First-principles data

Interstitial Ta in Si2CN4 (space group Aea2) was studied in r2SCAN with HSE06 band edges (remark: a lower state may be missing; a further charge may be stable; the carriers may be the host's own; a charge may not be stable), where its lowest charge state that is stable equals -3 e.